DFT results

At the DFT (PBEsol) level, Ir2SnPb3 (Pn-3m) shows a Voigt–Reuss–Hill shear modulus of 29.39 GPa, a polycrystalline Young's modulus (Hill) of 80.76 GPa, a highest Γ-point phonon frequency of the simulation cell of 138.8 cm-1, a ΔE_mix vs. Fm-3m IrSn2 and Fm-3m IrPb2 of 20.89 meV per atom, a ν (Hill average) of 0.374 and a longitudinal sound velocity v_l (polycrystalline) of 3.305 km/s.

According to PET-OMat-S (machine-learned potential), Sn4Ge2SeTe5 (P3m1, #156) has a Voigt–Reuss–Hill shear modulus of 11.70 GPa, a polycrystalline Young's modulus (Hill) of 30.74 GPa, an elastic tensor component C11 of 56.41 GPa, an elastic tensor component C12 of 16.62 GPa, an elastic tensor component C13 of 23.91 GPa and an elastic tensor component C33 of 25.39 GPa.

According to PET-OMAD-S (machine-learned potential), the copper mercury titanium telluride Cu2HgTiTe4 (I-42m, #121) has a Voigt–Reuss–Hill shear modulus of 8.55 GPa, a polycrystalline Young's modulus (Hill) of 24.33 GPa, an elastic tensor component C11 of 59.29 GPa, an elastic tensor component C12 of 48.54 GPa, an elastic tensor component C13 of 49.85 GPa and an elastic tensor component C33 of 64.94 GPa.

At the PET-OMat-S (machine-learned potential) level, RuIrNiAl3 intermetallic (P3m1, #156) shows a Voigt–Reuss–Hill shear modulus of 89.39 GPa, a polycrystalline Young's modulus (Hill) of 232.3 GPa, an elastic tensor component C11 of 330.7 GPa, an elastic tensor component C12 of 132.4 GPa, an elastic tensor component C13 of 113.9 GPa and an elastic tensor component C33 of 354.3 GPa.

According to DFT (PBEsol), La2Ga2O2Se3S (Pmc2_1, #26) has a Voigt–Reuss–Hill shear modulus of 37.33 GPa, a polycrystalline Young's modulus (Hill) of 96.30 GPa, a highest Γ-point phonon frequency of the simulation cell of 657.5 cm-1, a ΔE_mix vs. Pbcm LaGaOS2 and Pbcm LaGaOSe2 of 7.402 meV per atom, a ν (Hill average) of 0.290 and a longitudinal sound velocity v_l (polycrystalline) of 4.524 km/s.

At the PET-OMAD-S (machine-learned potential) level, Mo3Bi (Pm-3n) shows a Voigt–Reuss–Hill shear modulus of 82.04 GPa, a polycrystalline Young's modulus (Hill) of 218.0 GPa, an elastic tensor component C11 of 375.7 GPa, an elastic tensor component C12 of 130.0 GPa, an elastic tensor component C44 of 62.28 GPa and a ν (Hill average) of 0.329.

According to PET-MAD-S 1.6 (machine-learned potential), Ta4W2Ru3 intermetallic (P-3m1, #164) has a Voigt–Reuss–Hill shear modulus of 89.39 GPa, a polycrystalline Young's modulus (Hill) of 234.6 GPa, an elastic tensor component C11 of 329.8 GPa, an elastic tensor component C12 of 150.9 GPa, an elastic tensor component C13 of 144.1 GPa and an elastic tensor component C33 of 334.4 GPa.

At the Hartree-Fock level, CdZnAl4O8 (R3m) shows a Voigt–Reuss–Hill shear modulus of 82.92 GPa, a polycrystalline Young's modulus (Hill) of 220.0 GPa, an elastic tensor component C11 of 350.0 GPa, an elastic tensor component C12 of 145.7 GPa, an elastic tensor component C13 of 131.2 GPa and an elastic tensor component C33 of 388.3 GPa.